{"compound": "the gas-phase reaction Cr(CO)5(NH3) → Cr(CO)5 + NH3", "method": "PBE0-D3(BJ)", "remark": "this method missed its lab check", "bond dissociation energy at 298 K (as an enthalpy) [kJ/mol]": 120.7, "reaction entropy at 298 K and 1 bar [J/(mol K)]": 146}
{"compound": "gas-phase reaction Mg(acnac)2 → Mg(acnac) + acnac", "system": "acnac: 4-methylamino-3-penten-2-onato", "method": "PBE0-D3(BJ)", "remark": "not checked against measurements", "bond dissociation energy at 298 K (as an enthalpy) [kJ/mol]": 474.6, "reaction entropy at 298 K and 1 bar [J/(mol K)]": 211}
{"compound": "gas-phase reaction HfF2(OH)2 → HfF(OH)2 + F", "method": "CCSD(T)//PBE0-D3(BJ)", "remark": "not checked against measurements", "bond dissociation energy at 298 K (as an enthalpy) [kJ/mol]": 671.9}
{"compound": "gas-phase reaction TiCl4(C2H4) → TiCl4 + C2H4", "method": "ωB97M(2)//PBE0-D3(BJ)", "remark": "not checked against measurements; a ligand is only loosely held", "bond dissociation energy at 298 K (as an enthalpy) [kJ/mol]": 5.2}
{"compound": "gas-phase reaction Ca(nacnac)2 → Ca(nacnac) + nacnac", "system": "nacnac: N,N'-dimethyl-2,4-pentanediiminato", "method": "ωB97M(2)//PBE0-D3(BJ)", "remark": "not checked against measurements", "bond dissociation energy at 298 K (as an enthalpy) [kJ/mol]": 418.8}
{"compound": "the gas-phase reaction Co(CO)2(NO)(SMe2) → Co(CO)(NO)(SMe2) + CO", "method": "r2SCAN-D4//PBE0-D3(BJ)", "remark": "this method missed its lab check; the functionals disagree widely; the program warned about an electronic state", "bond dissociation energy at 298 K (as an enthalpy) [kJ/mol]": 178.9}
{"compound": "gas-phase reaction PMe2(NEtMe) → PMe2 + NEtMe", "method": "PBE0-D3(BJ)", "remark": "not checked against measurements", "bond dissociation energy at 298 K (as an enthalpy) [kJ/mol]": 274.5, "reaction entropy at 298 K and 1 bar [J/(mol K)]": 195}
{"compound": "gas-phase reaction Nb(NtBu)Et3 → Nb(NtBu)Et2 + Et", "method": "ωB97M-V//PBE0-D3(BJ)", "remark": "not checked against measurements", "bond dissociation energy at 298 K (as an enthalpy) [kJ/mol]": 269.4, "free energy change ΔG for the reaction at 298 K, 1 bar [kJ/mol]": 216, "free energy change ΔG for the reaction at 500 K, 1 bar [kJ/mol]": 178, "free energy change ΔG for the reaction at 700 K, 1 bar [kJ/mol]": 139}
{"compound": "the gas-phase reaction InMe2(hmds) → InMe2 + hmds", "system": "hmds: bis(trimethylsilyl)amido", "method": "ωB97M-V//PBE0-D3(BJ)", "remark": "not checked against measurements", "bond dissociation energy at 298 K (as an enthalpy) [kJ/mol]": 353.4, "free energy change ΔG for the reaction at 298 K, 1 bar [kJ/mol]": 289, "free energy change ΔG for the reaction at 500 K, 1 bar [kJ/mol]": 245, "free energy change ΔG for the reaction at 700 K, 1 bar [kJ/mol]": 200}
{"compound": "gas-phase reaction SiCl(OiPr)3 → SiCl(OiPr)2 + OiPr", "method": "ωB97M-V//PBE0-D3(BJ)", "remark": "not checked against measurements", "bond dissociation energy at 298 K (as an enthalpy) [kJ/mol]": 525.4, "free energy change ΔG for the reaction at 298 K, 1 bar [kJ/mol]": 462, "free energy change ΔG for the reaction at 500 K, 1 bar [kJ/mol]": 417, "free energy change ΔG for the reaction at 700 K, 1 bar [kJ/mol]": 372}
{"compound": "the gas-phase reaction NbF5(CO) → NbF5 + CO", "method": "ωB97M-V//PBE0-D3(BJ)", "remark": "not checked against measurements", "bond dissociation energy at 298 K (as an enthalpy) [kJ/mol]": 30.2, "free energy change ΔG for the reaction at 298 K, 1 bar [kJ/mol]": -11, "free energy change ΔG for the reaction at 500 K, 1 bar [kJ/mol]": -39, "free energy change ΔG for the reaction at 700 K, 1 bar [kJ/mol]": -67}
{"compound": "gas-phase reaction VO(OiPr)3 → V(OiPr)3 + O", "method": "r2SCAN-D4//PBE0-D3(BJ)", "remark": "not checked against measurements; the functionals disagree widely", "bond dissociation energy at 298 K (as an enthalpy) [kJ/mol]": 664.9}
{"compound": "gas-phase reaction Cu(nacnac)(N2) → Cu(nacnac) + N2", "system": "nacnac: N,N'-dimethyl-2,4-pentanediiminato", "method": "ωB97M(2)//PBE0-D3(BJ)", "remark": "this method missed its lab check", "bond dissociation energy at 298 K (as an enthalpy) [kJ/mol]": 66.9}
{"compound": "gas-phase reaction Nb(NMe2)5 → Nb(NMe2)4 + NMe2", "method": "r2SCAN-D4//PBE0-D3(BJ)", "remark": "not checked against measurements", "bond dissociation energy at 298 K (as an enthalpy) [kJ/mol]": 212.9}
{"compound": "the gas-phase reaction AlMe2(NEt2) → AlMe(NEt2) + Me", "method": "ωB97M(2)//PBE0-D3(BJ)", "remark": "not checked against measurements", "bond dissociation energy at 298 K (as an enthalpy) [kJ/mol]": 354.9}
{"compound": "gas-phase reaction NiCl2(OMe2) → NiCl2 + Me2O", "method": "PBE0-D3(BJ)", "remark": "this method missed its lab check", "bond dissociation energy at 298 K (as an enthalpy) [kJ/mol]": 81.4, "reaction entropy at 298 K and 1 bar [J/(mol K)]": 125}
{"compound": "the gas-phase reaction VCl3(SH) → VCl3 + SH", "method": "ωB97M-V//PBE0-D3(BJ)", "remark": "not checked against measurements; unsure, as CCSD(T) disagrees", "bond dissociation energy at 298 K (as an enthalpy) [kJ/mol]": 198.2, "free energy change ΔG for the reaction at 298 K, 1 bar [kJ/mol]": 154, "free energy change ΔG for the reaction at 500 K, 1 bar [kJ/mol]": 125, "free energy change ΔG for the reaction at 700 K, 1 bar [kJ/mol]": 96}
{"compound": "the gas-phase reaction SeMe(NiPr2) → SeMe + NiPr2", "method": "ωB97M-V//PBE0-D3(BJ)", "remark": "not checked against measurements", "bond dissociation energy at 298 K (as an enthalpy) [kJ/mol]": 190.4, "free energy change ΔG for the reaction at 298 K, 1 bar [kJ/mol]": 135, "free energy change ΔG for the reaction at 500 K, 1 bar [kJ/mol]": 98, "free energy change ΔG for the reaction at 700 K, 1 bar [kJ/mol]": 60}
{"compound": "the gas-phase reaction MgH2 → MgH + H", "method": "ωB97M(2)//PBE0-D3(BJ)", "remark": "not checked against measurements", "bond dissociation energy at 298 K (as an enthalpy) [kJ/mol]": 291.0}
{"compound": "the gas-phase reaction AlCl2(Me-amd) → AlCl(Me-amd) + Cl", "system": "Me-amd: N,N'-dimethylacetamidinato", "method": "CCSD(T)//PBE0-D3(BJ)", "remark": "not checked against measurements; a structure keeps a stray imaginary mode", "bond dissociation energy at 298 K (as an enthalpy) [kJ/mol]": 515.2}
{"compound": "the gas-phase reaction MoCl2(OiPr)3 → MoCl2(OiPr)2 + OiPr", "method": "ωB97M-V//PBE0-D3(BJ)", "remark": "not checked against measurements", "bond dissociation energy at 298 K (as an enthalpy) [kJ/mol]": 262.0, "free energy change ΔG for the reaction at 298 K, 1 bar [kJ/mol]": 202, "free energy change ΔG for the reaction at 500 K, 1 bar [kJ/mol]": 160, "free energy change ΔG for the reaction at 700 K, 1 bar [kJ/mol]": 119}
{"compound": "gas-phase reaction NHF2 → NF2 + H", "method": "ωB97M-V//PBE0-D3(BJ)", "remark": "not checked against measurements", "bond dissociation energy at 298 K (as an enthalpy) [kJ/mol]": 308.0, "free energy change ΔG for the reaction at 298 K, 1 bar [kJ/mol]": 275, "free energy change ΔG for the reaction at 500 K, 1 bar [kJ/mol]": 251, "free energy change ΔG for the reaction at 700 K, 1 bar [kJ/mol]": 227}
{"compound": "gas-phase reaction Sn(NMe2)2(OiPr)2 → Sn(NMe2)2(OiPr) + OiPr", "method": "ωB97M(2)//PBE0-D3(BJ)", "remark": "not checked against measurements", "bond dissociation energy at 298 K (as an enthalpy) [kJ/mol]": 327.1}
{"compound": "gas-phase reaction Ag(acac) → Ag + acac", "system": "acac: acetylacetonato", "method": "r2SCAN-D4//PBE0-D3(BJ)", "remark": "not checked against measurements", "bond dissociation energy at 298 K (as an enthalpy) [kJ/mol]": 228.4}
{"compound": "gas-phase reaction PtCl2(tmeda) → PtCl(tmeda) + Cl", "system": "tmeda: tetramethylethylenediamine", "method": "PBE0-D3(BJ)", "remark": "not checked against measurements", "bond dissociation energy at 298 K (as an enthalpy) [kJ/mol]": 391.0, "reaction entropy at 298 K and 1 bar [J/(mol K)]": 160}
{"compound": "gas-phase reaction Fe(C6H6)(cod) → Fe(cod) + C6H6", "system": "cod: 1,5-cyclooctadiene", "method": "PBE0-D3(BJ)", "remark": "not checked against measurements; a ground state's spin is unsure", "bond dissociation energy at 298 K (as an enthalpy) [kJ/mol]": 144.7, "reaction entropy at 298 K and 1 bar [J/(mol K)]": 202}
{"compound": "gas-phase reaction InH3(AsH3) → InH3 + AsH3", "method": "ωB97M-V//PBE0-D3(BJ)", "remark": "this method missed its lab check", "bond dissociation energy at 298 K (as an enthalpy) [kJ/mol]": 30.4, "free energy change ΔG for the reaction at 298 K, 1 bar [kJ/mol]": -3, "free energy change ΔG for the reaction at 500 K, 1 bar [kJ/mol]": -27, "free energy change ΔG for the reaction at 700 K, 1 bar [kJ/mol]": -49}
{"compound": "gas-phase reaction GaCl2(OMe) → GaCl2 + OMe", "method": "ωB97M-V//PBE0-D3(BJ)", "remark": "not checked against measurements", "bond dissociation energy at 298 K (as an enthalpy) [kJ/mol]": 347.4, "free energy change ΔG for the reaction at 298 K, 1 bar [kJ/mol]": 299, "free energy change ΔG for the reaction at 500 K, 1 bar [kJ/mol]": 264, "free energy change ΔG for the reaction at 700 K, 1 bar [kJ/mol]": 230}
{"compound": "gas-phase reaction LaCl3(py) → LaCl3 + pyridine", "system": "py: pyridine", "method": "ωB97M-V//PBE0-D3(BJ)", "remark": "not checked against measurements", "bond dissociation energy at 298 K (as an enthalpy) [kJ/mol]": 130.2, "free energy change ΔG for the reaction at 298 K, 1 bar [kJ/mol]": 85, "free energy change ΔG for the reaction at 500 K, 1 bar [kJ/mol]": 50, "free energy change ΔG for the reaction at 700 K, 1 bar [kJ/mol]": 16}
{"compound": "gas-phase reaction ScCp2(NHMe) → ScCp2 + NHMe", "method": "ωB97M(2)//PBE0-D3(BJ)", "remark": "not checked against measurements", "bond dissociation energy at 298 K (as an enthalpy) [kJ/mol]": 371.3}
{"compound": "gas-phase reaction Ti(OiPr)4 → Ti(OiPr)3 + OiPr", "method": "r2SCAN-D4//PBE0-D3(BJ)", "remark": "not checked against measurements", "bond dissociation energy at 298 K (as an enthalpy) [kJ/mol]": 409.2}
{"compound": "gas-phase reaction CoCp(CO)(PF3) → CoCp(PF3) + CO", "method": "ωB97M(2)//PBE0-D3(BJ)", "remark": "this method missed its lab check; far from the other functionals", "bond dissociation energy at 298 K (as an enthalpy) [kJ/mol]": 314.2}